Calculated properties

[GGA-PBEsol] Ba2SrAg3In9 in Fmm2: DOS near E_F (about ±0.4 eV) = 0.431 states/eV per atom